With optB86b-vdW on r2SCAN geometries, we obtain for Ca migration by the vacancy mechanism in Nb4N3 (space group I4/mmm) (on Nb's site, paired with a vacancy of Nb) (remark: not checked against measurements; activation energies built on it missed their lab check) a migration barrier (within the (001) plane) of 3.38 eV, a upper bound on the migration barrier (in all three dimensions) of 4.65 eV and a top of the highest hop in which the guest moves (above the lowest guest-vacancy pair) of 3.33 eV.
Calculations on the etch step (*Si)2(*SiBr)SiBr + HF(g) → (*Si)2SiBrF + *SiHBr (HF breaking the Si-Si dimer bond) on silicon (100) surface in the 2×1 reconstruction with one bromine atom at each end of every dimer (in-plane cell area of 1.18 nm²) with rev-vdW-DF2//r2SCAN+rVV10 (remark: not checked against measurements) yield an adsorption energy before reaction (negative if bound) of -0.18 eV and a reaction energy (from the separated reactants to the product) of -0.16 eV.
With LAK on r2SCAN geometries, we obtain for an O atom (neighbours Ga at 1.81 Å (which has 4 O), Zn at 1.90 Å (4 O), Zn at 1.93 Å (4 O); 3.19 Å from the defect) at an O vacancy holding one H (charge 0; as H on metal; the missing O was bonded to 2 Ga and 1 Zn; nearest metals Ga at 1.7 Å, Ga at 2.0 Å, Zn at 2.1 Å, Zn at 2.5 Å and Zn at 3.4 Å) in gallium zinc oxide (amorphous, 1 Ga per 2 Zn) (remark: a learned potential made the glass; this form is never the stable one in HSE06) a net s spin on the atom (in its PAW sphere) of 0.008 electrons and a net p spin on the atom (in its PAW sphere) of 0.046 electrons.
With rev-vdW-DF2 + harmonic transition-state theory, we obtain for inward boron diffusion at NiAl(100) (Al-terminated) (1.5 B/nm², most stable site at depth ≤ 2.15 Å → most stable site at 2.15–4.3 Å depth) (remark: not checked against measurements; a host atom moved far off its site; metastable, as a structure with a displaced host atom lies lower; run without spin, though it may be magnetic; a lower route may have been missed) a log10 of the rate constant in s⁻¹ (200 °C) of 3.5, a log10 of the rate constant in s⁻¹ (300 °C) of 5.1 and a log10 of the rate constant in s⁻¹ (400 °C) of 6.2.
With HSE06 on r2SCAN geometries, we obtain for an O atom (bonded to 2 Ga and 1 Zn at 1.80 to 2.01 Å) in gallium zinc oxide (amorphous, 2 Ga per 1 Zn) (defect-free quenched configuration #3) (remark: such values missed their lab check; a learned potential made the glass) a quadrupole coupling C_Q of ¹⁷O of 4.76 MHz.
Calculations on interstitial He in Ti (space group P63/mmc) (another low site, He next to 4 Ti, 1.65 Å from the nearest ideal Ti site) with RPBE on rescaled r2SCAN geometries (remark: not checked against measurements) yield a relative energy (above r2SCAN's most stable site, which has He next to 3 Ti; without zero-point energy) of 0.19 eV.
With ωB97M-V//ωB97X-D3(BJ), we obtain for the gas-phase dissociation MnCp(CO)2(N2)⁻ (in loosely held pieces) → MnCp(CO)2⁻ + N2 (remark: not checked against measurements; the double hybrid and the other functionals disagree) a dissociation energy at 0 K of 0.07 eV.
Calculations on an isolated niobium atom adsorbed on the graphene basal plane (no reaction with the surface) with rev-vdW-DF2 (remark: the same calculation in r2SCAN+rVV10 missed its lab check; the program warned about an electronic state) yield a binding energy against the free atom (positive if bound) of 1.67 eV.
Calculations on a Ga atom (bonded to 5 O; 2.37 Å from the defect) at interstitial H (charge +1; as a hydroxyl; nearest metals Ga at 2.4 Å, Ga at 2.5 Å, Zn at 2.6 Å, Zn at 2.7 Å and Ga at 2.9 Å) in amorphous InGaZnO_x (In/Ga/Zn molar ratio 1/3/6) with HSE06 on r2SCAN geometries (remark: such values missed their lab check; a learned potential made the glass) yield a quadrupole coupling C_Q of ⁷¹Ga of -15.8 MHz.
With r2SCAN ΔSCF on HSE06 geometries, we obtain for a Ge atom (bonded to 2 Si at 2.45 to 2.46 Å and 1 Ge at 2.54 Å; 0.0 Å from the defect's centre; 0.7 Å into the Si0.25Ge0.75 from the interface) at a Ge dangling bond (backed by two Si and one Ge) (charge -1; 0.7 Å into the Si0.25Ge0.75 from the interface) in a stack of SiO$_2$ on the (001) surface of relaxed Si$_{0.25}$Ge$_{0.75}$ (remark: atoms' shifts narrowly missed their lab check; one small model of the interface; the alloy is an ordered stand-in) a core-level Ge 2p binding-energy shift (relative to the same atom without the defect) of -1.40 eV.
Calculations on a C atom (in C2H7GaNO; bonded to 3 H and N; one of 2 alike) of the adsorbed product of the step O-Ga(NMe2)2* + H2O → O-Ga(NMe2)(OH)* + HNMe2 (earlier: Ga(NMe2)3 monomer binds at O-H and loses NMe2 as HNMe2) on amorphous InGaZnO$_4$ with 6.9 OH groups/nm² (coverage = 0.86/nm2) with r2SCAN+rVV10 (remark: one small patch, and a learned potential made the glass; the surface is metastable, as it has a lower form; the product may have lower forms) yield a shortest bond length C-H of 1.09 Å, a longest bond length C-H of 1.10 Å, a bond length C-N of 1.47 Å and a height above the adsorbate-free surface's top heavy atom of 1.6 Å.
Calculations on the (S$_{O}$ + V$_{O}$) complex in alpha-quartz SiO$_2$ (space group P3$_2$21, trigonal) (charge +1, spin 1/2, about C1 symmetry, nucleus: S with 2 Si at 2.10 Å, part of the defect, 2.1 Å from the atom with the most spin) with r2SCAN on HSE06 geometries (remark: this charge is never the stable one; the sign means little, as η is near 1) yield a quadrupole coupling eQVzz/h of ³³S of 21.0 MHz.
With PBEsol on HSE06 geometries, we obtain for the (C$_{N}$ + C$_{N}$) complex in cubic BN (space group F$\bar{4}$3m, cubic) (charge -1, spin 1/2, about C2v symmetry, nucleus: N with 4 B at 1.55 to 1.58 Å, 2.56 Å from the atom with the most spin, mean of 4 alike) an isotropic ¹⁴N hyperfine coupling a of 1.45 MHz, an axial ¹⁴N hyperfine coupling b (A∥ = a + 2b) of 0.83 MHz, a quadrupole coupling eQVzz/h of ¹⁴N of -0.21 MHz and a net spin on the atom (in its Voronoi cell) of 0.013 electrons.
Calculations on O_i near the o-Hf$_{0.5}$Zr$_{0.5}$O$_2$(100)/a-SiO$_2$ interface (0.4 Å into the orthorhombic Hf0.5Zr0.5O2 from interface 1, bonded to 1 Hf + 2 O at charge +2, bonded to 1 Hf + 1 Si + 1 Zr at charge -2) with HSE (remark: one site in one model; its depth differs with its charge; this method missed its lab check) yield a transition level above valence band of orthorhombic Hf0.5Zr0.5O2 (+2/+1) of 1.34 eV, a transition level below conduction band of orthorhombic Hf0.5Zr0.5O2 (+2/+1) of 4.22 eV, a transition level above valence band of amorphous SiO2 (+2/+1) of 1.91 eV and a transition level below conduction band of amorphous SiO2 (+2/+1) of 5.56 eV.
With DD-RSH-CAM, we obtain for a Re$_{Zr}$ center in ordered Hf$_{0.5}$Zr$_{0.5}$O$_2$ (space group P$\bar{1}$, triclinic) (ordered alloy) a distance from the Re atom to its nearest neighbour, O (charge +3) of 1.79 Å, a displacement of the Re atom from the lattice site (charge +3) of 0.05 Å, a distance from the Re atom to its nearest neighbour, O (charge +2) of 1.84 Å, a displacement of the Re atom from the lattice site (charge +2) of 0.05 Å, a distance from the Re atom to its nearest neighbour, O (charge +1) of 1.94 Å and a displacement of the Re atom from the lattice site (charge +1) of 0.05 Å.
With r²SCAN, we obtain for an O atom (of a hydroxyl; neighbours Zn at 2.03 Å (which has 4 O), Zn at 2.04 Å (4 O), Zn at 2.14 Å (4 O); H at 0.985 Å; 0.98 Å from the defect) at interstitial H (charge -1; as a hydroxyl; nearest metals Zn at 2.5 Å, Zn at 2.5 Å, Zn at 2.5 Å, Zn at 2.8 Å and Ga at 3.2 Å) in amorphous InGaZnO_x (In/Ga/Zn molar ratio 1/1/4) (remark: not checked against measurements; a learned potential made the glass; it may ionize in a larger cell; metals trap two of the electrons, and in HSE06 such forms are almost never as stable as charge +1; without the cell's charged background, about 0.2 eV higher per unit of positive charge; with the core hole its sign may differ) an initial-state O 1s binding-energy shift (relative to its element's mean in the defect-free film) of 1.04 eV and an initial-state O 1s binding-energy shift (relative to the same atom without the defect) of 1.40 eV.
With PBE0-D3(BJ)//ωB97X-D3(BJ), we obtain for the gas-phase conversion of BBr$_3$ to BBr$_2$OC(CH$_3$)(O) via protonolysis by CH$_3$C(O)OH with release of HBr (remark: the same calculation in ωB97M-V missed its lab check on activation energies; the saddle lies below the separated products) an activation enthalpy at 298 K (from separated reactants, singlet path) of -31.7 kJ/mol.
With r²SCAN, we obtain for the (Zn$_{Ga}$ + Zr$_{Ga}$) complex in beta-Ga$_2$O$_3$ (space group C2/m, monoclinic) (charge 0, on the Ga site with 6 O at 1.94 to 2.07 Å, atom: Zn with 6 O at 1.99 to 2.29 Å, part of the defect) a Bader charge of Zn (ground state) of 1.38 e.
With PBE0-D3(BJ)//ωB97X-D3(BJ), we obtain for the entrance-channel complex of the gas-phase In(C$_2$H$_5$)$_2$(CH$_3$) + Zn(C$_2$H$_5$)$_2$ → In(C$_2$H$_5$)$_3$ + Zn(C$_2$H$_5$)(CH$_3$) exchange reaction (multiplicity = 1) (remark: not checked against measurements) an enthalpy at 298 K relative to the separated reactants of -28.5 kJ/mol.
With HSE, we obtain for interstitial Cl in amorphous In-Zn oxide (In:Zn = 1:2) (remark: a learned potential made the glass; not checked against measurements; a lower hop is often missed; one hop doesn't show how mobile it is; the sites that gave a value needn't be typical) a standard deviation over sites of the lowest single-hop barrier (charge -1, Cl moves to another place) of 0.23 eV.
Calculations on the (Sc$_{Hf}$ + Cu$_{i}$) complex in monoclinic HfO$_2$ (space group P2$_1$/c, monoclinic) (spin-polarized, total moment 0 μB at charge state +2 and 1 μB at charge state +1) with r²SCAN (remark: such values missed their lab check) yield an emission width at 0 K (electron capture at charge +2) of 0.55 eV.
Calculations on Rh migration by the vacancy mechanism in TaSi2 (space group P6222) (on Si's site, paired with a vacancy of Si) with r²SCAN yield a Bader charge of Rh (at the transition state) of -1.04 e, a magnetic moment of Rh (at the transition state) of 0 μB, a relaxation volume (at the transition state) of 5.4 Å³, a shortest Rh-Si distance (at the transition state) of 2.38 Å and a shortest Rh-Ta distance (at the transition state) of 2.66 Å.
With r2SCAN on HSE06 geometries, we obtain for the (Si$_{Hf}$ + H$_{i}$) complex in hafnon (HfSiO$_4$) (charge +2, spin 1/2, about C1 symmetry, nucleus: O with 1 Si at 1.67 Å and 1 Hf at 2.15 Å, with the most spin) a quadrupole coupling eQVzz/h of ¹⁷O of -10.2 MHz and a net spin on the atom (in its Voronoi cell) of 0.635 electrons.
With r²SCAN, we obtain for Ga-site-doped GaP (F-43m) with 7.7×10²⁰ Be atoms per cm³ (3.12% of that sublattice) (periodically doped with neutral impurities, r2SCAN cell parameters from before doping, excluding SOC) (remark: not checked against measurements) a band velocity relative to the undoped band's (corrected for the array's band folding, at the Fermi surface) of 0.99, a spectral weight kept by the unfolded band (at the Fermi surface) of 99 %, a share of the band on Be (at the Fermi surface) of 0.7 % and a share of the band on the replaced atom before doping (at the Fermi surface) of 0.8 %.